* FeMgF₆ (space group P1̄): r2SCAN+U Mg RMS displacement per axis at 0 K 0.054 Å, Fe RMS displacement per axis at 0 K 0.040 Å, F RMS displacement per axis at 0 K 0.066 Å
* AlGaSb₂ (space group P4̄m2), electron carriers: PBEsol on HSE06 bands+SOC maximum phonon energy 41 meV
* AlNaGe (space group P4/nmm): r²SCAN average phonon frequency 180 cm⁻¹, Debye temperature ΘD based on the mean phonon frequency ⟨ω⟩ 345 K, widest phononic band gap 16 cm⁻¹, zero-point vibrational energy (ZPVE) 33.4 meV atom⁻¹, cV(298 K) 0.568 J g⁻¹ K⁻¹
* AlCuNi₂ (space group P4/mmm): r²SCAN ħω_p 4.1 eV, r.m.s. band velocity at the Fermi level 0.58 ×10⁶ m/s, density of states at the Fermi level for both spins 0.21 per eV per atom, dimensionless electron–phonon coupling (EPC) strength λ 0.11, transport EPC parameter 0.14, phonon energy at which the cumulative transport electron-phonon coupling reaches half its total 19 meV
* ZnBiO₃ (space group R3): r²SCAN percent change in lattice parameter a per 1% change in volume 0.26, per cent change in c-axis length for a unit-cell volume change of 1 per cent 0.48
* CrCaP₂O₇ (space group P1̄): r2SCAN+U dNN(P–O) 1.50 Å, dNN(Cr–O) 2.02 Å, dNN(Ca–O) 2.31 Å
* CaZn2F6 (space group P-31m): r²SCAN energy above hull (E_hull) 17 meV atom⁻¹, atomisation energy per atom 4.27 eV/atom, theoretical density 4.06 g/cm³
* BeCdSe₂ (space group Pmc2₁): r²SCAN (remark: signs depend on the cell's orientation) d15 coefficient -3.4 pC/N, d24 coefficient -3.3 pC/N, d31 coefficient -0.6 pC/N, d32 coefficient -1.6 pC/N, d33 coefficient 1.5 pC/N